First-principles data

Compound & Symmetry & Case & Functional & Remark & Result \\
\hline
wurtzite aluminum nitride & - & beryllium-on-aluminum substitution, spin state with total moment 1 μB for defect charge 0 and 0 μB for defect charge -1 & DD-r2SCAN & from an extrapolated curve; such barriers missed their lab check, and real ones can be far lower & classical capture barrier from the configuration-coordinate curves (hole capture at charge -1) 0.03 eV; Marcus capture barrier (hole capture at charge -1) 0.01 eV \\
monoclinic hafnium oxide & - & nitrogen-on-oxygen substitution complexed with a nitrogen-on-oxygen substitution, O sites with 3 Hf ligands, mean bond length 2.08 Å, and 3 Hf ligands, mean bond length 2.08 Å, net spin moment 0 μB when the charge is 0 and 1 μB when it is -1, metastable geometry at charge -1 & DD-r2SCAN & it has rearranged away from the named sites; one charge is never the lowest (negative U); such barriers missed their lab check, and real ones can be far lower & classical capture barrier from the configuration-coordinate curves (electron capture at charge 0) 0.00 eV; Marcus capture barrier (electron capture at charge 0) 0.00 eV \\
HfZrO4 & Pc & Ge on Hf's site, net spin 1 μB at charge +1 and 0 μB at charge 0 & hybrid DFT (HSE06) & the host also self-traps holes; from an extrapolated curve; such barriers missed their lab check, and real ones can be far lower & classical capture barrier from the configuration-coordinate curves (hole capture at charge 0) 0.07 eV; Marcus capture barrier (hole capture at charge 0) 0.08 eV \\
bixbyite indium oxide & Ia-3, cubic & nitrogen-on-oxygen substitution, spin state with total moment 1 μB for defect charge 0 and 0 μB for defect charge -1 & DD-r2SCAN & the host also self-traps holes; such barriers missed their lab check, and real ones can be far lower & classical capture barrier from the configuration-coordinate curves (hole capture at charge -1) 1.05 eV; Marcus capture barrier (hole capture at charge -1) 0.46 eV \\
low quartz (silica) & - & zirconium-on-silicon substitution complexed with an oxygen self-interstitial, spin state with total moment 2 μB for defect charge +2 and 1 μB for defect charge +1 & hybrid DFT (HSE06) & it has rearranged away from the named sites; one vibration describes it poorly; such barriers missed their lab check, and real ones can be far lower & classical capture barrier from the configuration-coordinate curves (hole capture at charge +1) 0.40 eV \\
zincite (zinc oxide) & - & copper-on-zinc substitution, spin state with total moment 2 μB for defect charge +1 and 1 μB for defect charge 0 & DFT (r2SCAN) & from an extrapolated curve; such barriers missed their lab check, and real ones can be far lower & classical capture barrier from the configuration-coordinate curves (electron capture at charge +1) 0.32 eV; Marcus capture barrier (electron capture at charge +1) 0.43 eV; classical capture barrier from the configuration-coordinate curves (hole capture at charge 0) 0.07 eV; Marcus capture barrier (hole capture at charge 0) 0.08 eV \\
monoclinic IGZO & P2/m, monoclinic & aluminum-on-gallium substitution complexed with a missing gallium atom, ordered-cation model, N↑ − N↓ equivalent to 1 μB at q = -2 and 0 μB at q = -3, q = -3 not in its lowest-energy configuration but a metastable one & HISS & the carrier changes its orbital on the way; from an extrapolated curve; such barriers missed their lab check, and real ones can be far lower & classical capture barrier from the configuration-coordinate curves (hole capture at charge -3) 0.11 eV \\
alpha-alumina & R-3c, rhombohedral & fluorine-on-oxygen substitution complexed with a missing oxygen atom, spin state with total moment 1 μB for defect charge +2 and 0 μB for defect charge +1 & hybrid DFT (HSE06) & the pair isn't bound at some charges; such barriers missed their lab check, and real ones can be far lower & classical capture barrier from the configuration-coordinate curves (electron capture at charge +2) 1.66 eV; Marcus capture barrier (electron capture at charge +2) 1.21 eV; classical capture barrier from the configuration-coordinate curves (hole capture at charge +1) 0.58 eV; Marcus capture barrier (hole capture at charge +1) 0.58 eV \\
rutile TiO2 & P42/mnm & Au on Ti's site, net spin 0 μB at charge -1 and 1 μB at charge -2 & HISS & depends on the cell's size; a lower state was found; from an extrapolated curve; such barriers missed their lab check, and real ones can be far lower & classical capture barrier from the configuration-coordinate curves (electron capture at charge -1) 0.00 eV \\
α-gallium nitride & - & scandium-on-gallium substitution complexed with the fluorine interstitial, spin state with total moment 0 μB for defect charge +1 and 1 μB for defect charge 0 & hybrid DFT (HSE06) & the same atoms are lower as another defect; one charge is never the lowest (negative U); one vibration describes it poorly; such barriers missed their lab check, and real ones can be far lower & classical capture barrier from the configuration-coordinate curves (electron capture at charge +1) 0.15 eV; classical capture barrier from the configuration-coordinate curves (hole capture at charge 0) 0.43 eV \\
diamond-cubic germanium & Fd-3m, cubic & substitutional arsenic impurity complexed with a substitutional bismuth impurity, spin state with total moment 1 μB for defect charge +1 and 0 μB for defect charge 0 & HISS & one charge is never the lowest (negative U); it has rearranged away from the named sites; one vibration describes it poorly; from an extrapolated curve; such barriers missed their lab check, and real ones can be far lower & classical capture barrier from the configuration-coordinate curves (electron capture at charge +1) 0.01 eV; Marcus capture barrier (electron capture at charge +1) 0.00 eV; Marcus capture barrier (hole capture at charge 0) 0.02 eV \\
tetragonal strontium titanate & I4/mcm, tetragonal & rhodium-on-titanium substitution, spin state with total moment 3 μB for defect charge +2 and 2 μB for defect charge +1 & DFT (r2SCAN) & the carrier changes its orbital on the way; depends on the cell's size; may include a distortion of the host itself; from an extrapolated curve; such barriers missed their lab check, and real ones can be far lower & classical capture barrier from the configuration-coordinate curves (electron capture at charge +2) 0.63 eV; Marcus capture barrier (electron capture at charge +2) 0.70 eV; Marcus capture barrier (hole capture at charge +1) 0.05 eV \\
4H-silicon carbide & - & aluminum-on-silicon substitution complexed with an aluminum-on-silicon substitution, both defect sites at hexagonal (h) Si positions, net magnetization 1 μB in charge state -1 and 0 μB in charge state -2 & DD-r2SCAN & the pair isn't bound at some charges; such barriers missed their lab check, and real ones can be far lower & classical capture barrier from the configuration-coordinate curves (electron capture at charge -1) 2.21 eV; Marcus capture barrier (hole capture at charge -2) 0.29 eV \\
cubic boron nitride & - & manganese-on-boron substitution, M$_{tot}$ = 3 μ_B at q = +1, M$_{tot}$ = 4 μ_B at q = 0, metastable state at q = +1 & hybrid DFT (HSE06) & from an extrapolated curve; such barriers missed their lab check, and real ones can be far lower & classical capture barrier from the configuration-coordinate curves (hole capture at charge 0) 0.51 eV \\
zircon-type ZrSiO$_{4}$ & - & missing silicon atom, M$_{tot}$ = 1 μ_B at q = -1, M$_{tot}$ = 0 μ_B at q = -2, metastable state at q = -1 & DFT (r2SCAN) & one charge is never the lowest (negative U); such barriers missed their lab check, and real ones can be far lower & classical capture barrier from the configuration-coordinate curves (electron capture at charge -1) 0.72 eV; Marcus capture barrier (electron capture at charge -1) 0.45 eV; classical capture barrier from the configuration-coordinate curves (hole capture at charge -2) 0.22 eV; Marcus capture barrier (hole capture at charge -2) 0.05 eV \\
β-gallium oxide & - & calcium-on-gallium substitution, Ga site with O coordination number 6 and average bond distance 2.00 Å, supercell moment 1 μB for charge 0, 0 μB for charge -1 & DD-r2SCAN & the carrier changes its orbital on the way; the host also self-traps holes; from an extrapolated curve; such barriers missed their lab check, and real ones can be far lower & classical capture barrier from the configuration-coordinate curves (hole capture at charge -1) 0.02 eV \\
rutile tin dioxide & - & zinc-on-tin substitution, spin state with total moment 3 μB for defect charge +1 and 2 μB for defect charge 0 & hybrid DFT (HSE06) & the same atoms are lower as another defect; the carrier changes its orbital on the way; from an extrapolated curve; such barriers missed their lab check, and real ones can be far lower & classical capture barrier from the configuration-coordinate curves (electron capture at charge +1) 0.45 eV; classical capture barrier from the configuration-coordinate curves (hole capture at charge 0) 0.07 eV \\
baddeleyite (zirconia) & - & arsenic-on-oxygen substitution, oxygen site having 3 zirconium neighbours, mean distance 2.09 Å, excess of spin-up over spin-down worth 0 μB at charge +1 and 1 μB at charge 0, charge +1 relaxed to a metastable form & DFT (r2SCAN) & it has rearranged away from the named sites; a lower electronic state was found; one charge is never the lowest (negative U); the carrier changes its orbital on the way; the host also self-traps holes; such barriers missed their lab check, and real ones can be far lower & classical capture barrier from the configuration-coordinate curves (hole capture at charge 0) 0.70 eV; Marcus capture barrier (hole capture at charge 0) 0.30 eV \\
β-silicon nitride & - & phosphorus-on-silicon substitution complexed with the oxygen interstitial, M$_{tot}$ = 1 μ_B at q = -2, M$_{tot}$ = 0 μ_B at q = -3, metastable state at q = -2 & hybrid DFT (HSE06) & it has rearranged away from the named sites; one charge is never the lowest (negative U); such barriers missed their lab check, and real ones can be far lower & classical capture barrier from the configuration-coordinate curves (electron capture at charge -2) 0.25 eV; Marcus capture barrier (electron capture at charge -2) 0.37 eV; Marcus capture barrier (hole capture at charge -3) 0.72 eV \\
zinc-blende InP & F-43m & Pd on In's site, net spin 2 μB at charge +1 and 3 μB at charge 0 & DFT (r2SCAN) & the same atoms are lower as another defect; the spin is unsure; from an extrapolated curve; such barriers missed their lab check, and real ones can be far lower & classical capture barrier from the configuration-coordinate curves (hole capture at charge 0) 0.00 eV \\
ZB gallium arsenide & - & tungsten interstitial, spin state with total moment 1 μB for defect charge +1 and 0 μB for defect charge 0 & DFT (r2SCAN) & from an extrapolated curve; such barriers missed their lab check, and real ones can be far lower & classical capture barrier from the configuration-coordinate curves (hole capture at charge 0) 0.61 eV \\
diamond cubic silicon & - & substitutional tin impurity complexed with a substitutional tellurium impurity, spin state with total moment 1 μB for defect charge +1 and 0 μB for defect charge 0 & HISS & depends on the cell's size; such barriers missed their lab check, and real ones can be far lower & classical capture barrier from the configuration-coordinate curves (electron capture at charge +1) 0.31 eV; Marcus capture barrier (electron capture at charge +1) 0.16 eV \\
A-lanthanum oxide & - & nitrogen-on-oxygen substitution, M$_{tot}$ = 0 μ_B at q = +1, M$_{tot}$ = 1 μ_B at q = 0, metastable state at q = 0 & hybrid DFT (HSE06) & one charge is never the lowest (negative U); such barriers missed their lab check, and real ones can be far lower & classical capture barrier from the configuration-coordinate curves (electron capture at charge +1) 0.01 eV; Marcus capture barrier (electron capture at charge +1) 0.01 eV \\
cubic yttrium oxide & Ia-3, cubic & nickel-on-yttrium substitution, Y site with O coordination number 6 and average bond distance 2.28 Å, supercell moment 1 μB for charge 0, 2 μB for charge -1 & HISS & such barriers missed their lab check, and real ones can be far lower & classical capture barrier from the configuration-coordinate curves (electron capture at charge 0) 1.49 eV; Marcus capture barrier (electron capture at charge 0) 2.08 eV \\